{"compound": "charge-compensated W-doped polar orthorhombic Hf0.5Zr0.5O2 (Pca2_1) with W on 12.5% and vacancies on 6.25% of the cation sites", "system": "fully relaxed Zr14Hf12W4O64 supercell, one special quasi-random structure", "method": "HSE06", "remark": "not checked against measurements; the polar phase is strongly distorted", "calculated band-gap energy (counting any defect levels) [eV]": 4.09}
{"compound": "Ge-substituted Pca2₁ ZrO2, 6.25% of cation sites", "system": "(001) thin film, in-plane biaxial strain -2%, one Zr30Ge2O64 quasirandom supercell, homogeneous ferroelectric switching along the Pbcm path in which O²⁻ penetrates the cation planes", "method": "r2SCAN+rVV10", "V‡ per cation site [Å³]": 32.39, "calculated band-gap energy (at the transition state) [eV]": 4.12}
{"compound": "N2H4* + Cl* → NH2NH* + HCl* on Rh(111) predosed to 6.0 Cl per nm²", "system": "supercell area of 1.01 nm²", "method": "optB88-vdW//rev-vdW-DF2", "remark": "the same calculation in rev-vdW-DF2 missed its lab check on clean surfaces' barriers", "ΔE‡ from the separately adsorbed reactants [eV]": 1.48, "E_TS − E(separately adsorbed products) [eV]": 0.60, "coverage-induced shift of the transition-state energy from its clean-surface value, both relative to the gas phase [eV]": 0.26}
{"compound": "amorphous InZnO_x (In/Zn = 1/3)", "system": "In atom (bonded to 6 O at 2.13 to 2.32 Å), melt-quench model no. 3, without defects", "method": "HSE06 on r2SCAN geometries", "remark": "such values missed their lab check, which had only other elements; a learned potential made the glass", "indium-115 quadrupolar coupling C_Q [MHz]": -173}
{"compound": "hydroxylated α-Al2O3(0001) surface with 15.3 bridging OH groups per nm²", "system": "O atom (bonded to C and Hf; accepting an H bond from O; one of 4 alike) of intact adsorbed Hf(OEt)4, surface concentration Γ = 0.73 nm⁻²", "method": "r2SCAN ΔSCF on r2SCAN+rVV10 geometries", "remark": "its lab check passed, but had no case like this", "O 1s BE (vs. E_vac of the adsorbate-free surface, one-point calibration to experiment) [eV]": 535.79, "oxygen 1s core-electron binding energy shift (ΔCEBE) from the same level in the substrate [eV]": 1.55, "initial-state part of BE(O 1s) − BE(substrate O 1s) [eV]": 1.54, "final-state (screening) contribution to the O 1s binding energy shift from the substrate line [eV]": 0.01}
{"compound": "Ge(111) surface with each topmost Ge atom bonded to one H atom", "system": "etch step (*Ge)3GeH + H2O(g) → (*Ge)3Ge(OH) + H2(g) (H2O replacing H), cell area 1.25 nm²", "method": "r2SCAN+rVV10", "change in the slab's outward dipole per simulation cell on going from the unreacted surface to the saddle point [e Å]": 0.01, "Hirshfeld charge on the reacting Ge atom at the transition state [e]": 0.15, "Hirshfeld charge on the reacting O atom at the transition state [e]": -0.23, "outward surface dipole change per cell from before to after the step, with any gas-phase product removed [e Å]": -0.05}
{"compound": "amorphous GaZnO_x (Ga/Zn = 1/1)", "system": "Ga atom (neighbours O at 1.82, 1.85, 1.86 and 1.93 Å; nearest metal Ga at 2.83 Å; 4.56 Å from the defect) at an O vacancy (charge +1; the missing O was bonded to 2 Ga and 1 Zn; nearest metals Ga at 1.8 Å, Zn at 2.1 Å, Ga at 2.6 Å, Zn at 3.2 Å and Ga at 3.5 Å)", "method": "r2SCAN", "remark": "not checked against measurements; a learned potential made the glass; this method's Ga and In couplings were 30 to 70% too small in two measured radicals; the isotropic part lacks core polarization; this form is never the stable one in HSE06", "⁶⁹Ga isotropic hyperfine coupling constant [MHz]": 91.8, "smallest-magnitude ⁶⁹Ga A-tensor principal value [MHz]": 88.1, "principal ⁶⁹Ga HFCC (middle in magnitude) [MHz]": 88.5, "principal ⁶⁹Ga HFCC (largest in magnitude) [MHz]": 98.9}
{"compound": "HCOOH on the (111) surface of molybdenum", "method": "RPBE//rev-vdW-DF2", "remark": "the same calculation in rev-vdW-DF2 missed its lab check", "binding energy to the surface (negative if bound) [eV]": -0.90, "formation energy (gas-phase references: H2O, CH4, H2) [eV]": 1.23}
{"compound": "Sr/Sn co-substituted GaN in the layered hexagonal phase, kept flat, with cation-site fractions of 8.33% and 8.33%, respectively", "system": "fully relaxed Ga40Sr4Sn4N48 supercell, one special quasi-random structure", "method": "HSE06 on r2SCAN+rVV10 geometries", "remark": "not checked against measurements", "energy difference from the wurtzite phase, E − E_wurtzite [meV per formula unit]": 428.7}
{"compound": "Al(CH3)Cl2* → Al(CH3)Cl* + Cl* on the Al-terminated RuAl(100) surface", "method": "RPBE//rev-vdW-DF2", "forward activation barrier from the adsorbed reactant [eV]": 0.45, "transition-state energy relative to the gas-phase reactant [eV]": -0.90}
{"compound": "gas-phase dissociation AlMe(OAc) → Al(OAc) + CH3", "method": "CCSD(T)//ωB97X-D3(BJ)", "remark": "not checked against measurements", "bond dissociation energy (BDE) at 0 K [eV]": 1.83}
{"compound": "a-InGaZnO4 at a low density of 5.24 g/cm³", "system": "Ga atom (bonded to 4 O at 1.82 to 1.88 Å) (the lower in coupling of 2 such), melt-quench model no. 7, without defects", "method": "HSE06 on r2SCAN geometries", "remark": "such values missed their lab check; a learned potential made the glass", "⁷¹Ga QCC (C_Q) [MHz]": -13.0}